Within PET-OMat-S (machine-learned potential), ZrNb3Os (R3m) is found to have a lowest optical phonon at the zone centre (negative if imaginary) of 138.5 cm⁻¹.
Within r2SCAN, Rh4Co5Ni (P-6m2) is found to have a density of states within about 0.2 eV of the Fermi level of 0.964 states/eV per atom, a spin polarisation near the Fermi level of -19.89 % and a largest spin moment on one atom of 2.034 μB.
Within HSE06, AgGaGeSe4 (I-4) (remark: doubtful) is found to have a hole mass (harmonic mean over directions) of 1.120 m_e.
Within HSE06+D3, C6Cl2N2S4 (P21/c) (biaxial ε∥ = +1.2%, (001) plane) is found to have an electron effective mass of 1.78 electron masses.